## Ni (Fm-3m), step running along the [011] direction on the (100) facet, single-layer height, without reconstruction
r2SCAN+rVV10 on rescaled PBEsol geometries results
remark: not checked against measurements; fitted to a few narrow terraces
step-step repulsion strength A (energy per length A/w² at step spacing w): 73 meV Å